Computed values

marcasite-type RuP2 | r2SCAN0 | theoretical band gap 1.81 eV; vs lab value: optical gap 1.0 eV (298 K, approximate, sintered sample, diffuse reflectance)
Sr(OH)2 in Pnma | r2SCANh | theoretical band gap 5.68 eV
tetragonal AgInSe2 | HSE06 | theoretical band gap 0.96 eV; vs lab value: band gap 1.24 eV (chalcopyrite)
ZnB12O14(OH)10 in P2_1/c | vdW-DF3-opt2 | theoretical band gap 5.69 eV
beta-FeSi2 | B3LYP | theoretical band gap 1.77 eV; vs lab value: band gap 0.87 eV (direct, optical absorption)
Ag2In2GeSe6 in Cc, based on the r²SCAN-rVV10 crystal structure | mTASK | theoretical band gap 1.62 eV; vs lab value: optical gap 1.59 eV (single crystal, 200 K)
triclinic TlSbS2 | LDA | theoretical band gap 0.75 eV; vs lab value: band gap 1.54 eV (300 K, indirect, electroabsorption)
Cs2CdGe3S8 in P2_12_12_1 | PBE | theoretical band gap 2.33 eV; vs lab value: band gap 3.38 eV (orthorhombic)
In2BP3O12 in P6_3/m, r²SCAN-relaxed geometry | B3LYP | theoretical band gap 6.29 eV
AuTeI in P2_1/c | r2SCANh | theoretical band gap 1.60 eV; vs lab value: optical gap 0.9 eV (approximate value, spectral reflectance)
CaWO4 in I41/a | r2SCAN0 | theoretical band gap 6.95 eV
wurtz-kesterite Li2ZnSnSe4, r²SCAN-relaxed geometry | r2SCANh | theoretical band gap 2.62 eV; vs lab value: band gap 2.0 eV (monoclinic)